| Compound | Space group | Functional | Result |
|---|---|---|---|
| La2NiO3F2 | Cccm, #66 | r2SCAN+U | shortest Ni–O distance 2.05 Å; shortest Ni–F distance 2.17 Å; shortest La–O distance 2.36 Å |
| InV2O5 | Cmcm, #63 | r2SCAN | shortest V–O distance 1.84 Å; shortest In–O distance 2.08 Å |
| Zr2TaS6 | C2/m | r2SCAN+rVV10 | shortest Ta–S distance 2.46 Å; shortest Zr–S distance 2.54 Å |
| AgTaO3 | R-3c | r2SCAN | shortest Ta–O distance 1.99 Å; shortest Ag–O distance 2.44 Å |
| Sr2CoTaO6 | Fm-3m, #225 | r2SCAN | shortest Co–O distance 1.91 Å; shortest Ta–O distance 1.97 Å; shortest Sr–O distance 2.75 Å |
| InSCl | P2_1/c, #14 | r2SCAN+rVV10 | shortest In–S distance 2.49 Å; shortest In–Cl distance 2.65 Å |
| Ni2Co3O8 | C2/m, #12 | r2SCAN | shortest Co–O distance 1.82 Å; shortest Ni–O distance 1.88 Å |
| ThNi2B2C | I4/mmm, #139 | r2SCAN | shortest B–C distance 1.51 Å; shortest Ni–B distance 2.10 Å; shortest Th–C distance 2.61 Å |